compound	space group	system	theory	result
hexagonal NaSrP	P$\bar{6}$2m	at T = 300 K	r²SCAN+rVV10	lattice thermal conductivity (a) 3.0 W/(m K); lattice thermal conductivity (b) 3.0 W/(m K); lattice thermal conductivity (c) 3.8 W/(m K)
monoclinic ordered AuIn$_{0.5}$Ga$_{0.5}$O$_{3}$	C2/c	at T = 300 K	DFT-r2SCAN	lattice thermal conductivity (a) 4.5 W/(m K); lattice thermal conductivity (b) 4.2 W/(m K); lattice thermal conductivity (c) 2.3 W/(m K)
trigonal SrSnIrO$_{6}$	P$\bar{3}$1c	at T = 600 K	DFT-r2SCAN	lattice thermal conductivity 2.7 W/(m K); isotopically pure lattice thermal conductivity 2.7 W/(m K); lattice thermal conductivity in 100 nm grains 2.2 W/(m K); lattice thermal diffusivity 1.0 mm²/s; isochoric heat capacity 2.65 MJ/(m³ K); heat capacity weighted anharmonic linewidth percent of frequency 3.2
orthorhombic BaYAgS$_{3}$	Cmcm	at T = 300 K	DFT-r2SCAN	lattice thermal conductivity (a) 2.9 W/(m K); lattice thermal conductivity (b) 1.3 W/(m K); lattice thermal conductivity (c) 1.6 W/(m K)
orthorhombic SrCaMgSbAs	Cmc2$_{1}$	at T = 300 K	r²SCAN+rVV10	lattice thermal conductivity 2.3 W/(m K); isotopically pure lattice thermal conductivity 2.4 W/(m K); lattice thermal conductivity in 100 nm grains 1.7 W/(m K); lattice thermal diffusivity 1.7 mm²/s; isochoric heat capacity 1.38 MJ/(m³ K); heat capacity weighted anharmonic linewidth percent of frequency 1.4
tetragonal ZnAl$_{2}$S$_{4}$	I$\bar{4}$	at T = 600 K	DFT-r2SCAN	lattice thermal conductivity (a) 6.2 W/(m K); lattice thermal conductivity (b) 6.2 W/(m K); lattice thermal conductivity (c) 7.0 W/(m K)
orthorhombic Rb$_{2}$PtSe$_{2}$	Immm	at T = 300 K	r²SCAN+rVV10	lattice thermal conductivity 2.7 W/(m K); isotopically pure lattice thermal conductivity 2.8 W/(m K); lattice thermal conductivity in 100 nm grains 2.0 W/(m K); lattice thermal diffusivity 2.0 mm²/s; isochoric heat capacity 1.40 MJ/(m³ K); heat capacity weighted anharmonic linewidth percent of frequency 1.8
LaAlTeO6	P-31c	at 600 K	DFT-r2SCAN	lattice thermal conductivity 4.0 W/(m K); isotopically pure lattice thermal conductivity 4.0 W/(m K); lattice thermal conductivity in 100 nm grains 3.3 W/(m K); lattice thermal diffusivity 1.4 mm²/s; isochoric heat capacity 2.91 MJ/(m³ K); heat capacity weighted anharmonic linewidth percent of frequency 2.6